{"formula": "alpha-quartz SiO2(0001) bearing 9.7 geminal silanol groups per square nanometer", "case": "C atom (in C12H31N4W; bonded to N and 3 C; one of 2 alike) of reacted W(NtBu)2(NMe2)2 (turned into C12H31N4W (with H from the slab, on O)), surface coverage 0.70 nm⁻²", "xc": "PBEsol ΔSCF on r2SCAN+rVV10 geometries", "remark": "its lab check passed, but had no case like this; other products may be lower", "C 1s BE (vs. E_vac of the adsorbate-free surface, one-point calibration to experiment) [eV]": 291.34}